First-principles data

Crystal	Symmetry	Case	Method	Work function [eV]
Al<sub>3</sub>Co (31-1)	C2/m	non-spin-polarized	r2SCAN	4.30